Calculated properties

## Al3AsS3 [Cmc21]
r2SCAN+rVV10 results
formation energy: -1.04 eV/atom

## Sr2Cu2MgTiS6 [P21/c]
HSE results
calculated band gap: 1.11 eV